Computed values

r2SCAN on r2SCAN+rVV10 geometries predicts that a surface Ge atom (bonded to 3 Ge; level with the surface's top heavy atom; one of 4 alike) of bare Ge(100), with buckled dimers (p(2×2)) has a Bader charge of Ge (ground state) of 0.08 e and a Bader charge of Ge (with the core hole, counting its charge) of -0.13 e.